| formula | symmetry | system | theory | remark | result | expt. |
|---|---|---|---|---|---|---|
| Ca$_{2}$BiI | #166 | P2/m order with 50% unlike pairs | DFT-PBEsol | - | energy per atom referenced to the R$\bar{3}$m atomic arrangement 0.000 meV/atom | - |
| BeZnSe$_{2}$ | #26 | - | rSCAN | - | hole effective mass m$_{h}$* harmonically averaged over directions 0.443 m0 | - |
| pyrite-type lead(IV) oxide | - | +1% uniaxial strain along [111] | GAM | - | energy relative to the unstrained structure 0.564 meV/atom; uniaxial stress (tension positive) 1.526 GPa | - |
| NpH3 | P-3m1 | +1.2% biaxial strain in the (0001) plane | DFT-r2SCAN | - | mean density of states in a window of roughly ±0.4 eV centred on E$_{F}$ 0.483 states/eV per atom; energy relative to the unstrained structure 2.091 meV/atom; mean in-plane normal stress in the tension-positive convention 2.424 GPa | - |
| C$_{3}$H$_{20}$N$_{4}$O$_{10}$ | #42 | at 4 GPa | vdW-DF3-opt2 | doubtful | hole effective mass m$_{h}$* harmonically averaged over directions 4.886 m0 | - |
| carbon dioxide (CO$_{2}$) | #205 | - | r2SCAN+D3(BJ) | doubtful | hole effective mass m$_{h}$* harmonically averaged over directions 4.274 m0 | - |
| SrSn$_{3}$Ti$_{4}$O$_{12}$ | #38 | at 8 GPa | DFT-HSE06 | - | theoretical energy gap 1.95 eV | - |
| CSe2 | Pbcn | - | HSE06+D3 | - | mass density 2.755 g/cc; avg. NN distance r$_{NN}$ 1.687 Å; a-axis lattice constant 6.311 Å; lattice constant b 8.308 Å; c lattice constant 7.815 Å; average distance from the Se site to its first coordination shell 1.687 Å | - |
| Ba$_{2}$MnSe$_{4}$ | #69 | -2% uniaxial strain along [100] | DFT-r2SCAN | not the ground state | cell volume per atom 28.2 A^3/atom | - |
| VGa$_{4}$ | #229 | on the lattice of MnGa4 | TM | - | mean density of states in a window of roughly ±0.4 eV centred on E$_{F}$ 0.743 states/eV per atom; spin polarisation near the Fermi level -8.84 %; largest single-site spin moment (m$_{max}$) 0.354 Bohr magnetons | - |
| AgAl3Bi2Se2 | P-4m2 | - | DFT-HSE06 | - | a-axis lattice constant 4.289 Å; c lattice constant 12.33 Å; mass density 5.597 g/cc; avg. NN distance r$_{NN}$ 2.596 Å; minimum distance from Al to its nearest neighbors 2.500 Å; d$_{max}$ from Al to its first coordination shell 2.701 Å | - |
| W2MoS2Se2Te2 | P3m1 | -1.5% biaxial strain in the (0001) plane | HLE17 | - | power reflection coefficient at 589 nm 39.56 %; index of refraction at 589 nm 4.256; extinction coefficient κ (λ = 589 nm) 0.735; index of refraction at 193 nm 1.597; extinction coefficient κ (λ = 193 nm) 2.079 | - |
| FeRh$_{2}$Ag | #123 | - | DFT-PBEsol | not the ground state | theoretical energy gap 0.00 eV | - |
| zirconium dioxide (ZrO$_{2}$) | #137 | - | TASK | - | theoretical direct band gap 5.353 eV | ZrO2 (tetragonal, P42/nmc): smallest direct gap = 5.87 eV (film, nanostructure, 5 nm layers in Al2O3 nanolaminate, Al2O3 absorption subtracted, optical transmission and reflection) |
| MgLaLuO$_{4}$ | #39 | at 2 GPa | SCAN | - | electron effective mass 1.18 m0 | - |
| W$_{6}$Mn$_{11}$C$_{5}$ | #12 | - | DFT-PBE | - | a-axis lattice constant 10.96 Å; lattice constant b 7.691 Å; c lattice constant 6.575 Å; lattice parameter β (conventional cell) 120.6 ° | - |
| Ta$_{7}$Ir | #200 | - | SevenNet-0 (machine-learned potential) | - | incompressibility 219 GPa | - |
| MgTlAlTe$_{4}$ | #82 | - | DFT-r2SCAN | - | hole effective mass m$_{h}$* harmonically averaged over directions 0.289 m0; modulus of rigidity (Hill average) 14.37 GPa; E$_{Hill}$ 36.40 GPa; elastic stiffness constant C$_{11}$ 37.57 GPa; elastic stiffness constant C$_{12}$ 21.29 GPa | - |
| BiSb3Te6 | C2 | - | DFT-PBEsol | - | mass density 7.171 g/cc; avg. NN distance r$_{NN}$ 3.087 Å | - |
| ordered GaAsSe$_{1.5}$Te$_{1.5}$ | #10 | +1% uniaxial strain along [010] | WC | - | mean density of states in a window of roughly ±0.2 eV centred on E$_{F}$ 0.359 states/eV per atom | - |
| Ti$_{4}$RuRh | #123 | - | DFT-HSE06 | doubtful: it includes the strain energy of another functional's geometry | ΔE$_{f}$ -0.71 eV per atom | - |
| LiAu$_{4}$Sn | #216 | - | PET-OMat-S (machine-learned potential) | - | polycrystalline longitudinal elastic wave velocity v$_{l}$ 2.983 km/s; polycrystalline transverse sound velocity 1.145 km/s; Debye temperature derived from elastic moduli 141.8 K | - |
| TaTe3Se | Ama2 | - | SevenNet-l3i5 (machine-learned potential) | - | lowest zone-centre optic mode frequency (negative when imaginary) 25.69 cm-1 | - |
| InBiS2 | R-3m | - | DFT-PBEsol | - | cell volume per atom 25.1 A^3/atom | - |